NaCl-type LaP: calculated and measured properties

Density
- calculated, r2SCAN: 5.04 g/cm³
- calculated, PBEsol: 5.281 g/cm³
- calculated, HSEsol: 5.2 g/cm³
- calculated, HSE06: 5.09 g/cm³
- calculated, BEEF-vdW: 5.05 g/cm³
- calculated, r2SCAN+rVV10: 5.09 g/cm³
- calculated, PBE: 5.097 g/cm³
- experiment: 5.157 g/cm³ (X-ray)
- experiment: 5.18 g/cm³ (cubic)
- experiment: 5.22 g/cm³